DFT results

YAc(BO3)2 (space group C2/c); DFT-r2SCAN; effective mass of electrons 0.50 m_0
Bi3O4F (space group C2); DFT-r2SCAN; E_f -1.50 eV atom⁻¹
Y6RhSb2 (space group P-62m); r²SCAN+rVV10; E_f -0.88 eV atom⁻¹
NiTe2O5 (space group Pnma); r²SCAN+U; m*_h,b 2.1 m_0; a-axis hole effective mass 2.2 m_0
NaInPaBr6 (space group P-31c); r²SCAN+rVV10; magnetization 0.036 T
BaSn2Sb2 (space group I4/mmm); r²SCAN+rVV10; resistivity–mean free path product along the worst axis 107 ×10⁻¹⁶ Ω m²
C20H28Cd3N2O20 (space group P-1); r²SCAN+rVV10; effective mass of electrons 6.30 m_0
C5H10Cl2CuN4 (space group P-1); r²SCAN+rVV10; per-atom electron population of the occupied H(1s) states 0.7; H 1s-band center vs. VBM (occupied states) -4.65 eV; per-atom electron population of the occupied Cl(3p) states 5.5; Cl 3p-band center vs. VBM (occupied states) -2.12 eV
CoIr5 (space group P-62m); DFT-r2SCAN; incompressibility 339 GPa
LuV2O6 (space group P-1); r²SCAN+U; pressure derivative of the band gap -18.8 meV/GPa; calculated dE_g/d ln V 1.99 eV; calculated derivative of the smallest direct gap with respect to ln V 2.17 eV; normalized volume derivative of the magnetic moment, (V/M)(dM/dV) 0.43; B 105 GPa
Sb4S3 (space group R-3m); r²SCAN+rVV10; mean Bader basin volume V_Bader of Sb 26.0 Å^3; mean Bader basin volume V_Bader of S 27.0 Å^3
Cs3SbSeS3 (space group R3c); r²SCAN+rVV10; size of the Sb NMR quadrupolar coupling C_Q 35.6 MHz; highest nuclear quadrupole resonance frequency of antimony 10.7 MHz; main component V_zz of the EFG tensor at Se 48.3 ×10²¹ V/m²; (V_xx − V_yy)/V_zz at the Se site 0.00; main component V_zz of the EFG tensor at S 19.4 ×10²¹ V/m²; (V_xx − V_yy)/V_zz at the S site 0.03
La6Si2Bi (space group Immm); DFT-r2SCAN; magnitude of the La spin magnetic moment with spin-orbit coupling 0.18 μB; total spin moment (SOC included) 2.46 μB per formula unit
RbNi(SeO4)2 (space group R-3); r²SCAN+U shifted to the HSE06 gap; ordinary refractive index at 589 nm 2.10; refractive index n in the crystallographic c direction at λ = 589 nm 2.09
TmScO2Se (space group P21/m); DFT-r2SCAN; mean Bader basin volume V_Bader of Tm 13.2 Å^3; mean Bader basin volume V_Bader of Sc 9.7 Å^3; mean Bader basin volume V_Bader of O 12.8 Å^3; mean Bader basin volume V_Bader of Se 34.5 Å^3
CsRbCeF6 (space group P-31c); DFT-r2SCAN; mean Bader charge on cesium atoms 0.94 e; mean Bader charge on rubidium atoms 0.92 e; mean Bader charge on cerium atoms 2.61 e; mean Bader charge on fluorine atoms -0.75 e
CsKAgBr3 (space group P2_1/m); r²SCAN+rVV10; n-type DOS effective mass 0.58 m_0; conduction band effective density of states N_c at 300 K 1.1e+19 per cm³; splitting between the lowest and second-lowest conduction bands 1.49 eV; effective mass (holes) 4.2 m_0; m_h* (DOS) 6.4 m_0; effective DOS N_v (T = 300 K) 4.1e+20 per cm³
Nb2Cr3Ir (space group P6_3/mmc); DFT-r2SCAN; net spin moment 0.00 Bohr magnetons per atom
Ti5Nb2Mo2 (space group C2/m); DFT-r2SCAN; per-atom electron population of the occupied Ti(3d) states 2.8; barycentre of the filled part of the Ti 3d band referenced to the Fermi energy -1.29 eV; per-atom electron population of the occupied Nb(4d) states 4.5; barycentre of the filled part of the Nb 4d band referenced to the Fermi energy -1.76 eV; per-atom electron population of the occupied Mo(4d) states 5.6; barycentre of the filled part of the Mo 4d band referenced to the Fermi energy -1.75 eV
Pt3Cu2Zn (space group P-3m1); DFT-r2SCAN; real part of the relative permittivity at 633 nm -5.8; imaginary dielectric function ε_2(633 nm) 25
SrMgB12 (space group P4/mmm); DFT-r2SCAN; volume per atom 10.2 Å^3/atom
TiSnO4 (space group I-4m2); DFT-HSE06; calculated smallest direct band-gap energy E_g,dir 4.32 eV; calculated band gap including spin-orbit coupling 3.95 eV; calculated lowest direct energy gap with spin–orbit effects 4.32 eV
ScIrPtZn (space group Pmmm); DFT-r2SCAN; real part of the relative permittivity at 633 nm -1.2; imaginary dielectric function ε_2(633 nm) 27
ZnNbF6 (space group P312); DFT-r2SCAN; main component V_zz of the EFG tensor at Zn 2.55 ×10²¹ V/m²; (V_xx − V_yy)/V_zz at the Zn site 0.66; size of the Zn NMR quadrupolar coupling C_Q 7.53 MHz; highest nuclear quadrupole resonance frequency of zinc 2.11 MHz; main component V_zz of the EFG tensor at Nb 12.2 ×10²¹ V/m²; (V_xx − V_yy)/V_zz at the Nb site 0.07